ScCuAl (Amm2) / DFT (r2SCAN) / spin polarization of the current (negative for minority spin) 0.00 % / minimum directional plasma frequency 2.41 eV / ωp (maximum over directions) 3.17 eV / resistivity–mean free path product 18.0 10⁻¹⁶ Ω m² / resistivity × electron MFP, best axis 14.7 10⁻¹⁶ Ω m² / ρ × λ (worst-case axis) 23.8 10⁻¹⁶ Ω m²
L21 AlCo₂Fe / DFT (r2SCAN) / spin polarization of the current (negative for minority spin) 99 % / minimum directional plasma frequency 5.74 eV / ωp (maximum over directions) 5.74 eV / resistivity–mean free path product 13.0 10⁻¹⁶ Ω m² / resistivity × electron MFP, best axis 13.0 10⁻¹⁶ Ω m² / ρ × λ (worst-case axis) 13.0 10⁻¹⁶ Ω m²
Al₂₀CeCr₂ (Fd3̄m) / DFT (r2SCAN) / spin polarization of the current (negative for minority spin) -12 % / minimum directional plasma frequency 2.70 eV / ωp (maximum over directions) 2.70 eV / resistivity–mean free path product 23.4 10⁻¹⁶ Ω m² / resistivity × electron MFP, best axis 23.4 10⁻¹⁶ Ω m² / ρ × λ (worst-case axis) 23.4 10⁻¹⁶ Ω m²
ThNi2Al3 (P6/mmm) / DFT (r2SCAN) / spin polarization of the current (negative for minority spin) 0.00 % / minimum directional plasma frequency 4.28 eV / ωp (maximum over directions) 5.01 eV / resistivity–mean free path product 13.1 10⁻¹⁶ Ω m² / resistivity × electron MFP, best axis 11.6 10⁻¹⁶ Ω m² / ρ × λ (worst-case axis) 17.9 10⁻¹⁶ Ω m²